{"formula": "orthorhombic GaCuS2(100) slab", "sg": "Pmn21", "case": "slab thickness = 7.5 Å", "xc": "r2SCAN+D3(BJ)-ATM", "E_vac − E_CBM [eV]": 3.91}